{"formula": "Si", "case": "substitutional zinc complexed with interstitial copper (Zn_Si–Cu_i), charge 0, spin 1/2, about Cs symmetry, nucleus: Zn with 4 Si at 2.27 to 2.55 Å and 1 Cu at 2.32 Å, part of the defect, 2.55 Å from the atom with the most spin", "xc": "r2SCAN on HSE06 geometries", "remark": "the isotropic part lacks core polarization", "a_iso(⁶⁷Zn) [MHz]": -3.47, "axial hyperfine parameter b(⁶⁷Zn) (where A∥ = a + 2b) [MHz]": 6.28}
{"formula": "O-site N dopant in low-density a-InGaZnO4 (5.24 g/cc)", "case": "in place of an O atom that had two Ga neighbors at 1.82 and 1.89 Å and one Zn neighbor at 2.03 Å", "xc": "r2SCAN meta-GGA", "remark": "a learned potential made the glass; not checked against measurements, and a related check on crystals missed; one site in one model", "O vacancy filling energy relative to ½N2 (q = 0 empty, q = -1 filled, EF at the CBM, negative if exothermic) [eV]": 0.14, "O vacancy filling energy relative to ½N2 (q = +2 empty, q = -1 filled, EF at the CBM, negative if exothermic) [eV]": 0.74}
{"formula": "a-WO3 with 4.1 OH/nm² (W native oxide model)", "case": "reaction C4H9S* → C4H8 + S* + H* at a full inhibitor layer of butanethiol (bound by BuSH + OH* → C4H9S* + H2O; 4.1 per nm²), A = 1.46 nm² per cell", "xc": "transition-state theory on HSE06-D3(BJ)//r2SCAN+rVV10", "remark": "r2SCAN+rVV10 missed its lab check on layers' densities and losses; one patch of a glass that a learned potential made", "Arrhenius activation energy Ea,f of the forward step, T = 250 °C [eV]": 1.87, "log10 of the forward rate constant in s⁻¹ at 250 °C": -5.2, "log10(k_rev/s⁻¹) at 250 °C": 3.3, "Arrhenius activation energy of the gaseous product's desorption step, 250 °C [eV]": 0.45, "log10(k_des/s⁻¹) of the gaseous product at 250 °C": 12.4}
{"formula": "one Ga atom filling a single Al vacancy 4.3 Å beneath the Al/Rh-terminated (110) facet of RhAl", "xc": "r2SCAN+rVV10 on rescaled rev-vdW-DF2 geometries", "remark": "the same calculation in rev-vdW-DF2 missed its lab check on pure metals", "ΔE_sub (Ga from GaH3(g) − 3/2 H2(g), Al to Al(s)) [eV]": -0.71}
{"formula": "Si dangling bond (three C back bonds) near the interface of SiO2 with the polar faces of 4H-SiC", "case": "0.8 Å into the 4H-SiC from interface 1, the Si face, (0001), of 4H-SiC against SiO2, total charge 0, reaction: Si-H + NH3 → Si-NH2 + H2", "xc": "RPBE", "remark": "one path at one site in one model; the bonds that change differ from those named; a higher saddle may be missing; not checked against measurements", "energy at the top of the reaction barrier, taking the isolated uncharged passivated site plus NH3 in vacuum as zero [eV]": 2.92}
{"formula": "amorphous SiO2 with 4.1 OH groups/nm²", "case": "Al atom (in C4H10Al; bonded to 2 C, and to O of the surface) of reacted AlEt3 (split into C4H10Al (on O) and C2H5 (on Si)), adsorption density 0.69 nm⁻²", "xc": "HSE06 ΔSCF on r2SCAN+rVV10 geometries", "remark": "not checked against measurements; one small patch, and a learned potential made the glass; the surface is metastable, as it has a lower form; other products may be lower", "Al 2p3/2 core-level shift relative to Al bonded to 3 C in gas-phase AlEt3 [eV]": 0.42}
{"formula": "Mo", "xc": "DFT (PBEsol)", "remark": "not checked against measurements", "electron-phonon coupling constant λ": 0.428, "transport electron-phonon coupling constant λtr": 0.392, "logarithmically averaged phonon energy ħω_log [meV]": 22.9, "observed": "electron–phonon coupling constant = 0.41 (bcc, by McMillan's formula, Coulomb pseudopotential taken as 0.13)"}
{"formula": "anatase O2Ti", "case": "aluminum at the titanium position (AlTi), charge -1, atom: Ti with 6 O at 1.87 to 2.00 Å, 3.7 Å from the defect", "xc": "PBEsol ΔSCF on r2SCAN geometries", "remark": "such values missed their lab check, which had only other elements", "change in titanium 2p binding energy from its perfect-crystal value [eV]": -0.12}
{"formula": "aqueous oxidation of the Si-H bond of Si(OSiH3)3-H (a cluster model of silicon's native oxide) by peracetic acid with HF", "case": "3 extra explicit H2O, preassociated etchant at 1 mol/L, multistep oxidation", "xc": "ωB97M-V/C-PCM//B3LYP-D4", "remark": "this method missed its lab check", "Gibbs energy change ΔG for forming the prereaction complex from the separated reactants at 25 °C [kJ/mol]": 37.8, "Gibbs free energy change for forming the intermediate adduct from the separated reactants at 25 °C [kJ/mol]": 83.3, "Gibbs energy of the second transition state relative to the separated reactants (H-O forms, Si-H breaks, O-O breaks and 2 H transfers, 25 °C) [kJ/mol]": 121.9, "ΔG(separated reactants → product complex) at 25 °C [kJ/mol]": -417.2}
{"formula": "hydroxylated monoclinic HfO2(-111), with 2.3 terminal OH and 2.3 bridging OH per nm²", "case": "C atom (bonded to 2 H, C and Zn, and to Hf of the surface) of intact adsorbed ZnEt2, coverage 0.76 per nm²", "xc": "HSE06 ΔSCF on r2SCAN+rVV10 geometries", "remark": "its lab check passed, but had no case like this", "C 1s core ionization energy (relative to the vacuum level of the surface with no adsorbate, calibrated using one experimental peak) [eV]": 288.73}
{"formula": "reaction Mo((CH3)3CN)(N(CH3)2)2* → Mo(N(CH3)2)2* + (CH3)3CN* on Si-terminated tetragonal MoSi2(112)", "xc": "optB88-vdW//rev-vdW-DF2", "remark": "this method puts whole depositions too far uphill", "reaction energy E_rxn, non-interacting separate adsorbates [eV]": -0.78}
{"formula": "amorphous In-Ga-Zn-O (In:Ga:Zn = 2:1:1)", "case": "O atom (bonded to 2 In and 1 Ga; 3.75 Å from the defect) at an O vacancy holding two H (charge +2; as one H on metal and a hydroxyl; the missing O was bonded to 1 In, 1 Ga and 2 Zn; nearest metals In at 1.8 Å, Zn at 2.0 Å, Zn at 2.2 Å, Ga at 2.4 Å and Zn at 3.6 Å)", "xc": "r2SCAN meta-GGA", "remark": "not checked against measurements; a learned potential made the glass; without the cell's charged background, about 0.2 eV higher per unit of positive charge; with the core hole its sign may differ", "O 1s binding energy shift without final-state effects, relative to the O average in the defect-free film [eV]": 0.19, "defect-induced initial-state shift in the O 1s binding energy of the same atom [eV]": 0.06}